rev-vdW-DF2 run on adsorbed SiHBr on the silicon-terminated (210) surface of HfSi (indexed with b < c < a) (remark: this method missed its lab check) finished: formation energy w.r.t. SiH4(g) + HBr(g) + H2(g) = -1.95 eV
r2SCAN+rVV10 run on perovskite BaTiO3:Ca,Hf (2 Ca_Ba + 2 Hf_Ti per 8 f.u.), Cm (No. 8), single SQS cell at zero stress, a ≤ b ≤ c in the pseudocubic setting (remark: this method missed its lab check; the cell is polar, so this may be a frozen ferroelectric's response) finished: frequency of the soft mode polarized along a = 178 1/cm, ω_soft (E ∥ b) = 178 1/cm, soft-mode frequency along the c axis = 154 1/cm, proportion of the ionic dielectric response along a arising from the soft phonon = 0.13, soft-mode fraction of the ionic dielectric tensor component ε_ion,bb = 0.13, relative weight of the soft mode in the phonon part of the permittivity (E ∥ c) = 0.16
r2SCAN+rVV10 run on fluorinated m-ZrO2(-111), F areal density 18.0 × 10¹⁴ cm⁻², reaction Zr* + 4 F* + 2 PMe3(g) → Zr vacancy + ZrF4(PMe3)2(g) at a top Zr atom (originally bonded to 6 F; already out on the surface, 6.4 Å from its lattice site), on a reconstructed surface, cell area 1.33 nm² (remark: not checked against measurements; the surface has many rebuilt forms, and lower ones may exist; the surface is metastable, as it has a lower form) finished: energy change of the overall reaction per etched atom = 0.87 eV
PBEsol on HSE06 geometries run on monoclinic HfO2 (space group P21/c), W on Hf's site next to interstitial O, charge -1, spin 1/2, about C1 symmetry, nucleus: O with 1 W at 2.05 Å, 2 Hf at 2.06 to 2.09 Å and 1 O at 2.33 Å, 2.05 Å from the atom with the most spin finished: isotropic part of the ¹⁷O hyperfine tensor = -0.74 MHz, axial component of the ¹⁷O hyperfine tensor, (A∥ − A_iso)/2 = -3.35 MHz, net unpaired spin inside the atomic Voronoi polyhedron = 0.022 electrons
r²SCAN run on C (space group Fd-3m), Si_C-C_i, charge +1, C1 but nearly Cs symmetry, local vibrational mode: the 2nd highest of 3 finished: Δω_harm (¹²C→¹³C at defect C) = -29.0 1/cm
rev-vdW-DF2 run on elementary step cyclo[C(CH2O)CHCHCHCH]* → cyclo[C(CHO)CHCHCHCH]* + H* on the Rh(100) surface (remark: this method missed its lab check) finished: Ea from the adsorbed reactant = 0.76 eV
transition-state theory on HSE06-D3(BJ)//r2SCAN+rVV10 with a ωB97M-V cluster correction run on Si0.5Ge0.5(100)-(2×1) with its dimer atoms each bearing one Cl, etch step (*Ge)(*Si)GeCl2 + Cl(g) → (*Ge)GeCl3 + *Si• (Cl• breaking the Ge-Si back bond, from the Ge side; once the site has reacted with 1 Cl2), at a site where one Ge atom starts bonded to Cl at 2.18, Cl at 2.27, Si at 2.44, Ge at 2.53 Å, 1.22 nm² cell (remark: r2SCAN+rVV10 missed its lab check on barriers; includes the strain of a crowded layer; one random arrangement of the alloy; semilocal DFT tends to lower or remove radicals' barriers; the path was followed in a higher electronic state; the saddle may be that of another motion) finished: log10 k_ads→TS (s⁻¹) at 25 °C, adsorbed state as reactant = 8.4, log10 k_ads→TS (s⁻¹) at 250 °C, adsorbed state as reactant = 10.1
r2SCAN+rVV10 run on α-quartz SiO2(10-10) with 7.6 vicinal silanols per nm², after adsorbing 1.5 HF per nm², surface unit cell of 1.31 nm² finished: back bonds broken per computational cell = 0
HSE06 ΔSCF on r2SCAN+rVV10 geometries run on AlN(10-10), with one NH2 on each top Al and one H on each top N, C atom (in C4H13N2Si; bonded to 3 H and N; one of 4 alike) of the adsorbed product of the step N-H* + SiH(NMe2)3 → N-SiH(NMe2)2* + HNMe2, coverage 1.08 per nm² (remark: not checked against measurements; the product may have lower forms) finished: C 1s CLS (ref.: C bonded to 3 H and N in SiH(NMe2)3 gas) = -0.97 eV
r2SCAN ΔSCF on r2SCAN+rVV10 geometries run on bare Mo(110), Si atom (bonded to 3 H and N, and to 2 Mo of the surface) of intact adsorbed SiH3(NEt2), coverage 0.89 per nm² (remark: its lab check passed, but had no case like this; at best metastable, as a reacted form is lower) finished: BE(Si 2p3/2) relative to the Fermi edge with single-line experimental calibration = 100.31 eV
RPBE//rev-vdW-DF2 run on reaction Ru(acac)2(CO)2* → Ru(acac)2(CO)* + CO* on Ru(0001) precovered with 5.7 CO per nm², 1.59 nm² cell, acac: acetylacetonate (remark: any barrier to entering the layer is left out) finished: transition-state energy referenced to the vapor-phase reactant = 2.38 eV
transition-state theory on RPBE with PBEsol's prefactor run on Nb/Pd(100) (single adatom) (remark: the same calculation in r2SCAN+rVV10 missed its lab check on barriers; the adatom is metastable, as it's lower once it enters or rearranges the surface; the program warned about an electronic state; the slab's magnetism may be an artefact; the prefactor is assumed, and may be tenfold off) finished: kex per path, adatom ↔ surface atom (T = 25 °C) = 7.3e+09 s⁻¹, kex per path, adatom ↔ surface atom (T = 100 °C) = 2.6e+10 s⁻¹, kex per path, adatom ↔ surface atom (T = 250 °C) = 1.1e+11 s⁻¹
LAK on r2SCAN geometries run on amorphous In-Ga oxide (In:Ga = 2:1), O atom (bonded to 2 In and 2 Ga at 1.84 to 2.31 Å), defect-free, quenched sample 8 (remark: such values missed their lab check; a learned potential made the glass) finished: C_Q(¹⁷O) = -1.49 MHz
r2SCAN+rVV10//rev-vdW-DF2 run on surface reaction Hf(CH3O)(CH3)_ads → Hf(CH3O)_ads + CH3_ads at the Hf/N-terminated (100) surface of HfN (remark: the same calculation in rev-vdW-DF2 missed its lab check) finished: Ea from the adsorbed reactant = 1.55 eV
r2SCAN molecular dynamics run on hydroxylated MgO(111), with 13.1 bridging OH per nm², recoil ejection of H from the surface, 5.644 eV H recoil perpendicular to and away from the surface, outermost site, 1 H–O surface bond, cell area 0.91 nm², 0 K, one run finished: local moment μ_H (within atomic spheres, t = 1.81 fs) = 0.00 Bohr magnetons, local moment μ_H (within atomic spheres, t = 4.72 fs) = 0.30 Bohr magnetons, local moment μ_H (within atomic spheres, t = 9.66 fs) = 0.36 Bohr magnetons, local moment μ_H (within atomic spheres, t = 16.9 fs) = 0.38 Bohr magnetons
LDA run on zb-AlN:Be,Ti with Be on 12.5% and Ti on 12.5% of cation sites, relaxed lattice parameters and positions (zero stress), one Al36Be6Ti6N48 SQS, no configurational averaging (remark: not checked against measurements) finished: energy difference from the wurtzite phase, E − E_wurtzite = 30.0 meV per formula unit
BEEF-vdW on rescaled rev-vdW-DF2 geometries run on outward diffusion of O at the Al-terminated γ-TiAl(110) surface, indices of the four-atom cell, the most weakly bound atom of an adsorbed layer of 10.2 O atoms/nm² (7 per cell), with the others left on the surface, from its most stable site up to 2.15 Å deep to that on the surface (remark: not checked against measurements; metastable, as a structure with another adatom moved lies lower; a lower minimum on the inner side makes the barrier from there higher; the saddle leads to a state with another adatom moved) finished: energy barrier for the entire pathway, neglecting zero-point vibrational energy = 0.59 eV
r²SCAN run on bulk AlSb (F-43m) in which 1.56% of the aluminum sites are occupied by beryllium (impurity density 2.7×10²⁰ cm⁻³), periodic dopant array, charge state q = 0, cell fixed to the undoped r2SCAN+rVV10 lattice, no SOC (remark: not checked against measurements) finished: cell volume times rms matrix element of the dopant potential between valence states separated by 0.44 Å⁻¹ and lying 0.16 eV from the band edge = 36 eV Å³
ωB97M-V//r2SCAN+rVV10 run on bare m-ZrO2(-111) surface, ligand transfer O* + BF3 → O-BF2* + F*, which hands F to a top Zr atom (originally bonded to 6 O), surface unit cell of 1.33 nm² (remark: not checked against measurements; a higher saddle may lie on the way; the ligand ends on another atom; the saddle covers only a later part of the step) finished: Ea from the adsorbed state = 0.28 eV, ETS relative to the separated reactants = -2.26 eV
r²SCAN run on amorphous In-Ga mixed oxide with a molar In-to-Ga ratio of 3:1, In atom (bonded to 6 O; 3.76 Å from the defect) at an O vacancy (charge 0; the missing O was bonded to 2 In and 1 Ga; nearest metals In at 1.6 Å, Ga at 1.6 Å, In at 2.3 Å, In at 3.2 Å and Ga at 3.5 Å) (remark: such values missed their lab check, which had only other elements; a learned potential made the glass) finished: ¹¹⁵In C_Q = -141 MHz, quadrupolar asymmetry = 0.65
r2SCAN+rVV10 run on MgCp2 adsorbed on fluorinated rutile SnO2(110), with 4.7 terminal F and 4.7 bridging F per nm², coverage 0.78 per nm², intact (remark: partly dissociated, with a bond stretched by over 18%; the gap nearly closes, so it's sensitive to the cell and method; at best metastable, as a reacted form is lower in r2SCAN+rVV10) finished: Bader net charge on the adsorbed molecule or its fragments = 1.15 e, shift in the local vacuum level above the surface upon adsorption = -2.51 eV, absolute Hirshfeld spin moment of the adsorbate = 0.83 Bohr magnetons
DD-RSH-CAM run on InAlP2 (space group P-4m2), Cl on P's site (remark: a further charge may be stable) finished: most positive stable charge state = 2 e, lowest stable defect charge state = 0.00 e
LDA run on polar Pca2₁ phase of HfO2 with 3.12 cat.% Ca and 6.25 cat.% Nb, unstressed, a single quasi-random Hf29Nb2CaO64 supercell, uniform P reversal in which polar and spacer layers trade places (remark: the same calculation in r2SCAN+rVV10 missed its lab check; another path to the same state is lower; real films switch at far lower fields) finished: intrinsic coercive field for forward switching, from the steepest slope of the energy path = 18.9 MV/cm, theoretical intrinsic coercivity from the steepest slope of the polarization-reversal path, backward = 18.6 MV/cm
HSE06 run on YAl3N4 (space group Cm), Ce_Al center, ordered compound, not a random alloy, Wyckoff site 2a, 4 × N at d_avg = 1.96 Å finished: Ce–N nearest-neighbour bond length for charge +1 = 2.17 angstrom, Ce off-site displacement, q = +1 = 0.03 angstrom, Ce–N nearest-neighbour bond length for charge 0 = 2.29 angstrom, Ce off-site displacement, q = 0 = 0.04 angstrom, Ce–N nearest-neighbour bond length for charge -3 = 2.29 angstrom, Ce off-site displacement, q = -3 = 0.18 angstrom